DFT results

W5Nb3 [Im-3m] | HSE03+SOC | density of states within about 0.2 eV of the Fermi level: 0.413 states/eV per atom
HfNb2CrC4 [C2/m] | HSE06 | density of states within about 0.2 eV of the Fermi level: 0.159 states/eV per atom | spin polarisation near the Fermi level: -43.24 % | largest spin moment on one atom: 2.578 μB
CrV6Ge [Pm-3], at 9 gigapascals | r2SCAN | density of states within about 0.2 eV of the Fermi level: 0.735 states/eV per atom
Hf5Zn2Al [I4/mmm] | BEEF-vdW | density of states within about 0.2 eV of the Fermi level: 0.883 states/eV per atom
PtCu2Ti [P4/mmm] | PBEsol | density of states within about 0.2 eV of the Fermi level: 1.289 states/eV per atom | mean Fermi velocity: 2.371 10⁵ m/s | spin polarisation near the Fermi level: 1.18 % | largest spin moment on one atom: 0.142 μB
β-brass (ZnCu) [Pm-3m], biaxially strained by +1.5% in the (111) plane | WC | density of states within about 0.2 eV of the Fermi level: 0.246 states/eV per atom | mean Fermi velocity: 12.96 10⁵ m/s | energy relative to the unstrained cell: 3.613 meV/atom | mean in-plane stress, positive in tension: 3.937 GPa
Sn2RuZr4Hf2 [Amm2] | PBEsol | density of states within about 0.2 eV of the Fermi level: 1.040 states/eV per atom | shear modulus (Hill average): 49.98 GPa | Young's modulus (Hill average): 131.8 GPa | Poisson's ratio (Hill average): 0.319 | longitudinal speed of sound in a polycrystal: 4.488 km/s | transverse speed of sound in a polycrystal: 2.314 km/s
Mo5Co [C2/m] | HSE06 | density of states within about 0.2 eV of the Fermi level: 0.612 states/eV per atom
Sn2NbSSe5 [P3m1], at 1.5 gigapascals | LDA | density of states within about 0.2 eV of the Fermi level: 0.282 states/eV per atom
A7 P [R-3m], -1% axial strain in the [1-100] direction | r2SCAN | density of states within about 0.2 eV of the Fermi level: 0.148 states/eV per atom
Gd3S2F4 [I4/mmm], +1.5% uniaxial strain along [001] | r2SCAN (remark: doubtful: the average over energy may be far from the value at the Fermi level itself, and can even change the other way) | density of states within about 0.2 eV of the Fermi level: 1.177 states/eV per atom
CuZr2Ti [P4mm], in the unit cell of TiMo2Cu | LDA | density of states within about 0.2 eV of the Fermi level: 0.991 states/eV per atom | mean Fermi velocity: 3.285 10⁵ m/s
ZnIr4Co [P4/mmm], in the unit cell of CoPt4Zn | PBEsol | density of states within about 0.2 eV of the Fermi level: 1.032 states/eV per atom | spin polarisation near the Fermi level: -0.04 % | largest spin moment on one atom: 1.371 μB | orbital moment of the most magnetic element: 0.093 μB
BaGe2 [P6/mmm], in the unit cell of BaSi2 | HSE06 | density of states within about 0.2 eV of the Fermi level: 0.504 states/eV per atom | mean Fermi velocity: 7.384 10⁵ m/s
Al3Rh4Mg [Cmmm] | BLYP | density of states within about 0.2 eV of the Fermi level: 0.176 states/eV per atom
HfSi [P6_3/mmc] | MS-PBEl | density of states within about 0.2 eV of the Fermi level: 0.167 states/eV per atom | mean Fermi velocity: 4.596 10⁵ m/s | energy relative to the Pnma structure: 718.7 meV/atom